According to r2SCAN+D3(BJ), WMo₃S₆Te₂ (Imm2) (biaxially strained by -3% in the (010) plane) has a strain energy of 29.84 meV/atom and an average in-plane normal stress (+ tensile, − compressive) of -8.199 GPa.

At the PBEsol level, Ti₄InAlC₂ (P6̄m2) (biaxially strained by +3% in the (0001) plane) shows a strain component in the direction normal to (0001) of -1.321 %.